formula, symmetry, case, functional, remark, result
NbAg4, R-3m, -, r2SCAN+rVV10, doubtful: it includes the strain energy of another functional's geometry, E_f 0.13 eV atom⁻¹
ReMo3S7Se, P3m1, -, r2SCAN+D3(BJ), -, c13 11.01 GPa; c33 52.07 GPa; c44 17.40 GPa; largest local magnetic moment (spin contribution) 0.582 μ_B; ν (Hill average) 0.251
Co2TiZr, Fm-3m, "-2.4% biaxial strain parallel to (111), zero out-of-plane strain", r²SCAN, -, DOS near EF (about ±0.2 eV) 0.600 states/eV per atom; Fermi-surface average of vF 3.532 10⁵ m/s; spin polarisation near the Fermi level 56.66 %; largest local magnetic moment (spin contribution) 1.351 μ_B; average in-plane stress (σxx + σyy)/2 (tensile > 0) -8.626 GPa
C8H6F3NO, P-1, at 3 gigapascals, r2SCAN+D3(BJ)-ATM, -, calculated VBM–CBM gap 3.40 eV
SiSe2, Ibam, +1.5% uniaxial strain along [100], r2SCAN+D3(BJ), doubtful: it relaxed to a cell whose proportions differ from the given one's by over 8%, calculated direct band gap 2.263 eV
GaKS2, I-42d, -, vdW-DF3-opt2, -, cell volume per atom 24.6 Å³ per atom
Ti3Ta4, P6/mmm, -, PBEsol, without LO-TO splitting, top zone-centre optical mode 346 cm^-1
Al4Pd2Sc3, P-6, using the Sc3Pd2In4 cell parameters, PET-OMAD-S (machine-learned potential), -, c44 53.72 GPa; ν (Hill average) 0.240; polycrystalline longitudinal sound velocity 4.887 km s⁻¹; S-wave velocity of the polycrystalline material 2.859 km s⁻¹; ΘD (elastic) 348.1 K
Zr3MnO8, R-3m, -, rev-vdW-DF2, -, density ρ 5.837 g/cc; average nearest-neighbor distance 1.979 Å; cell length a 6.991 Å; lattice parameter c 9.207 Å; average Zr-site bond length (6 nearest neighbors) 2.189 Å
Al2CaTe4, I422, -, HSE06, -, E_f -0.91 eV atom⁻¹
VCs2Br4I2, I4/mmm, -, r2SCAN-L, "doubtful: the cells may be in different spin or electronic states, so their differences needn't come from the stated change", net spin moment 0.11 μB per atom
CoCu2Nb, P4/mmm, -, HSE06, -, cell volume per atom 12.9 Å³ per atom
W4V2C3N3, P3m1, -, LDA, -, DOS near EF (about ±0.4 eV) 0.311 states/eV per atom
WSnO5, C2, "ε_[010] = +1%, uniaxial", optPBE-vdW, -, electron effective mass 1.30 mₑ
Al2Fe3, Fdd2, "-2.4% biaxial strain parallel to (010), zero out-of-plane strain", PBEsol, doubtful, strain-induced change in total energy 17.29 meV per atom
Cd6Cu, R-3, -, HSE12s, -, calculated VBM–CBM gap 0.00 eV